sixth intermediate in the aqueous oxidation of the Cd-Te bond of Cd(OH)(H2O)2-TeH (a cluster model of CdTe) by H2O2, 3 further explicit waters, etchant at 1 mol/L, multistep oxidation; at this point: with the bond whole and a new group other than water on the metal after the oxidant has split; ωB97M-V/SMD//B3LYP-D4; Cd-Te Wiberg bond order (bond to the leaving group): 0.32; intrinsic atomic orbital charge on the central Cd: 1.46 e; intrinsic atomic orbital charge on the leaving Te: 0.63 e
cubic diamond (C), Mg-Sn pair (MgC–SnC), charge -2, atom: Mg with 9 C at 1.81 to 2.24 Å and 1 Sn at 2.29 Å, part of the defect; r2SCAN ΔSCF (remark: such values missed their lab check, which had only other elements; one k-point can split like atoms by about 0.3 eV; the frozen core may make Mg's shifts 10 to 20% too large); core-level Mg 2p binding-energy shift (relative to Mg on C's site at charge -2): 2.18 eV; initial-state part of the Mg 2p shift (relative to Mg on C's site at charge -2): 2.13 eV; final-state (screening) part of the Mg 2p shift (relative to Mg on C's site at charge -2): 0.05 eV